DFT results

When Si diffusion in bulk fcc Al is calculated with r²SCAN (remark: this method missed its lab check), the Arrhenius activation energy for diffusion, including any point-defect formation term is 1.35 eV.
When the gas-phase reaction Ge(OSiMe3)4 → Ge(OSiMe3)3 + OSiMe3 is calculated with a collision-limit estimate on ωB97M(2)//PBE0-D3(BJ) (remark: not checked against measurements), the maximum possible log10 k∞ at 200 °C, k∞ in s⁻¹ is -31.9, the maximum possible log10 k∞ at 300 °C, k∞ in s⁻¹ is -22.7 and the maximum possible log10 k∞ at 400 °C, k∞ in s⁻¹ is -16.3.
We ran GGA-PBEsol on the band of the antisymmetric C-H stretch of CH3 bonded to N (mixed with the antisymmetric C-H stretch of CH3 bonded to Si; the higher in wavenumber of 2 such; 2 modes per cell) at the reacting site after the step O-H* + SiMe3(NMe2) → O-SiMe2(NMe2)* + CH4 on a-SiO2 terminated by OH at an areal density of 4.1 nm⁻² (A_cell = 1.5 nm²) (remark: one small patch, and a learned potential made the glass; the product may have lower forms) and found that its avg. bond length (stretching bonds) is 1.102 Å.
We ran LAK on r²SCAN geometries on a Ga atom (neighbours O at 1.83, 1.84 and 1.88 Å; nearest metal In at 3.14 Å; 1.79 Å from the defect) with the most spin in its sphere at an O vacancy (charge +1; the missing O was bonded to 2 In and 1 Ga; nearest metals Ga at 1.8 Å, In at 2.1 Å, In at 2.7 Å, In at 2.9 Å and In at 3.7 Å) in a-InGaO (In:Ga = 3:1) (remark: not checked against measurements; a learned potential made the glass; the isotropic part lacks core polarization; this form is never the stable one in HSE06) and found that its ⁶⁹Ga isotropic hyperfine coupling constant is 1836 MHz, its smallest-magnitude principal value of the ⁶⁹Ga hyperfine tensor is 1763 MHz, its intermediate-magnitude principal value of the ⁶⁹Ga hyperfine tensor is 1765 MHz and its largest-magnitude ⁶⁹Ga A-tensor principal component is 1979 MHz.
We ran HSE06-D3(BJ)//r²SCAN+rVV10 on the reaction Hf(py)* + pyridine(g) → Hf(py)2* (py = pyridine) at a top Hf atom (originally bonded to 6 F) on HfF4(100) (A = 1.52 nm² per surface cell) (remark: not checked against measurements; a state may be metastable) and found that its ligand uptake energy (negative = exothermic) is -0.97 eV.
We ran r²SCAN-D4/SMD//B3LYP-D4 with 12 explicit outer waters on [Fe(NH3)5(H2O)]³⁺ + NH3 ⇌ [Fe(NH3)6]³⁺ + H2O in water (remark: the same calculation in ωB97M-V/SMD missed its lab check; the method's mean absolute error on like measurements is 1.9 log units) and found that its log K for binding at 25 °C is 2.2.
When a single gas-phase pair of neutral Be and N atoms (b = 0 trajectory on the lowest electronic state found, as a function of relative translational energy) is calculated with scalar-relativistic ωB97M-V (remark: not checked against measurements), the minimum approach distance at an energy of 1 eV is 1.134 Å, the minimum approach distance at an energy of 3 eV is 1.054 Å, the minimum approach distance at an energy of 10 eV is 0.915 Å, the minimum approach distance at an energy of 30 eV is 0.733 Å, the minimum approach distance at an energy of 100 eV is 0.4741 Å and the minimum approach distance at an energy of 300 eV is 0.3051 Å.
When an unsupported (001) film with a thickness of 0.64 nm, made of orthorhombic Si2Ti [Fddd, #70] (axes a, b, c in increasing length, film of 3 atomic layers with an ordered H adsorbate layer of 5.1 atoms per nm² on top, conduction along [1-10] at 300 K) is calculated with r²SCAN (remark: not checked against measurements), the ballistic-limit G/W is 2.91 G₀/nm, the conductance per unit cross-section in the ballistic limit is 0.353 ×10¹⁵ S/m², the ballistic conductance per unit area normalised by its bulk value is 0.567, the conductivity ratio σ/σ_bulk assuming equal, constant relaxation times is 0.307 and the ballistic conductance relative to the clean film along the same crystal direction is 0.711.
When a Cr dopant on a B site (Cr_{B}) in c-BN (defect charge +1, spin magnetic moment 2 μ_B) is calculated with HSE (remark: from a small supercell, whose images affect the defect strongly), the shortest Cr–N distance around Cr (×4) is 1.76 Å and the longitudinal force constant Φ_L(Cr–N) for the 4 N atoms nearest to Cr is 25.9 eV/Å².
When Pd replacing Rh at the peak of the γ-surface path for a 1/6[11-2] displacement on (111) in cubic Rh [Fm-3m, #225] is calculated with r²SCAN (remark: not checked against measurements), the ΔE_seg (site adjacent to the fault plane, nearest position, negative = segregation favored) is -0.113 eV and the change in fault energy per 1% of sites, estimated for a dilute random solid solution is -3.7 mJ/m².
When an O atom (bonded to 1 In, 1 Ga and 2 Zn; 3.70 Å from the defect) at interstitial H (charge -1; as H on metal; nearest metals Ga at 1.6 Å, Zn at 1.7 Å, Ga at 3.1 Å, Ga at 3.1 Å and Ga at 3.1 Å) in underdense amorphous InGaZnO4 of density 5.53 g/cm³ is calculated with LAK on r²SCAN geometries (remark: such values missed their lab check; a learned potential made the glass; usually not the lowest form at this charge), the ¹⁷O C_Q is 2.24 MHz.
When an O atom (bonded to 3 Ga; 3.97 Å from the defect) at interstitial H (charge -1; as H on metal; nearest metals Ga at 1.6 Å, Ga at 2.1 Å, Ga at 2.8 Å, Ga at 2.8 Å and Ga at 3.5 Å) in amorphous Ga2O3 is calculated with HSE06 on r²SCAN geometries (remark: such values missed their lab check; a learned potential made the glass; usually not the lowest form at this charge), the ¹⁷O C_Q is 6.78 MHz.
When monoclinic (P21/c) ZrO2 with Gd on 12.5% and Ce on 6.25% of cation sites and compensating vacancies on 3.12% of O sites (zero stress, one Zr26Gd4Ce2O62 special quasirandom structure (SQS)) is calculated with GGA-PBEsol (remark: not checked against measurements), the mean high-frequency relative permittivity is 5.24.
We ran B3LYP-D4/C-PCM with no outer waters on [Ni(C6H4NO2)(H2O)4]⁺ in aqueous solution (octahedral, triplet, ligand bound by 1 carboxyl O and 1 ring N; ligand, in any protonation state: picolinate) and found that its highest normal-mode frequency (harmonic) is 3825 cm⁻¹.
When the Al vacancy (V_{Al}) in θ-Al2O3 [C2/m, #12] (charge +1, spin 1, on the Al site with 4 O at a mean 1.77 Å, about C1 symmetry, nucleus: Al with 5 O at 1.79 to 1.95 Å, part of the defect, 3.49 Å from the atom with the most spin) is calculated with HSE (remark: the state is in doubt; the isotropic part lacks core polarization), the ²⁷Al isotropic hyperfine coupling constant is -1.31 MHz and the axial hyperfine coupling constant b of ²⁷Al with A∥ = a + 2b is 0.54 MHz.
We ran transition-state theory on HSE06-D3(BJ)//r²SCAN+rVV10 on the reaction Ru(PhEt)(Et-chd) → Ru(PhEt)* + Et-chd (Ru(PhEt)(Et-chd) = (1-ethyl-1,4-cyclohexadiene)(ethylbenzene)ruthenium) on amorphous Si3N4 with 4.3 NH2 and 4.3 NH per 100 Å² of surface (cell footprint 1.16 nm², gas pressure set to 10 Pa) (remark: not checked against measurements; its edge-sharing tetrahedra may be unusually reactive; one patch of a glass that a learned potential made; the slab has a lower form) and found that its E_a for desorption of the gaseous product (Arrhenius, 250 °C) is 0.51 eV and its log10 of the desorption rate constant of the gaseous product in s⁻¹ at 250 °C is 11.4.
We ran PBEsol + non-self-consistent spin-orbit coupling on rescaled r²SCAN geometries on a suspended 0.6 nm diameter [111]-oriented nanowire of cubic Mo [Im-3m, #229] (longitudinal transport at 300 K, 5 atoms per period) (remark: not checked against measurements) and found that its ballistic conductance at -0.2 eV relative to the Fermi level is 5.75 G₀, its ballistic conductance at -0.1 eV relative to the Fermi level is 5.89 G₀, its ballistic conductance at +0.1 eV relative to the Fermi level is 6.00 G₀ and its ballistic conductance at +0.2 eV relative to the Fermi level is 6.23 G₀.
When the reaction MoO2Cl2 → MoO2Cl* + Cl* on clean CoSi2(111) whose top three atomic planes are Si, Co and Si, in that order (cell footprint 1.10 nm², gas pressure set to 10 Pa) is calculated with transition-state theory on optB88-vdW//r²SCAN+rVV10 (remark: r2SCAN+rVV10 missed its lab check on sticking probabilities; a higher saddle may lie on the way; other bonds change too), the log10(k_rev/s⁻¹) at 250 °C is 12.4.
When an O atom (bonded to 2 Si at 1.62 to 1.63 Å with an angle of 122°; 5.5 Å into the amorphous SiO2 from the interface) in a stack of amorphous SiO2 with an amorphous HfO2 overlayer (model #2) is calculated with HSE (remark: one small model of the interface), the IAO-derived net atomic charge q(O) in the ground state is -0.92 e.
When an ordered monolayer of the phosphonic acid C8H19O3P (R-PO(OH)2 → RPO3H* + H*, R = octyl, H* on a surface anion) on bare monoclinic ZrO2(-111) (4.51 molecules per nm², 2 per cell) is calculated with rev-vdW-DF2 (remark: this kind of calculation missed its lab check; such changes were mostly too negative; a proton has passed between the heads, so the equation gives their average form), the work function change upon coating (vacuum level shift, no band bending) is -1.18 eV.
When the gas-phase reaction GaCl2(NC4H8) → GaCl2 + NC4H8 (NC4H8: pyrrolidino) is calculated with a collision-limit estimate on r²SCAN-D4//PBE0-D3(BJ) (remark: not checked against measurements), the maximum possible log10 k∞ at 200 °C, k∞ in s⁻¹ is -10.7, the maximum possible log10 k∞ at 300 °C, k∞ in s⁻¹ is -5.4 and the maximum possible log10 k∞ at 400 °C, k∞ in s⁻¹ is -1.6.
We ran r²SCAN+rVV10 on H2O adsorbed on InP(100)-(2×2), ending in P dimers with one H each (coverage 0.72 per nm², intact) and found that its net QTAIM charge of the adsorbate is -0.02 e and its shift in the local vacuum level above the surface upon adsorption is -0.32 eV.
We ran HSE06 on r²SCAN geometries on S substituting for Te at the (111) coherent twin boundary in cubic CdTe [F-43m, #216] (rotation twin, q = 0) (remark: not checked against measurements) and found that its ΔE_seg (site adjacent to the fault plane, nearest position, negative = segregation favored) is -0.005 eV.
We ran PBEsol (partly with r²SCAN force constants) + T-matrix and Boltzmann transport on a P dopant on an O site (P_{O}) in wurtzite OZn [P6_3mc, #186] (charge state -1, free-carrier scattering neglected, defect concentration 1 × 10²⁰ cm⁻³) (remark: the same calculation in r2SCAN missed its lab check on dopants that give free carriers; the change in the bonds probably reaches beyond the atoms calculated; the longest shear waves are probably too slow) and found that its mode-averaged phonon scattering rate at 0.5 THz due solely to defect-induced mass disorder is 0.00065 ns⁻¹ and its mode-averaged phonon scattering rate at 1 THz due solely to defect-induced mass disorder is 0.0096 ns⁻¹.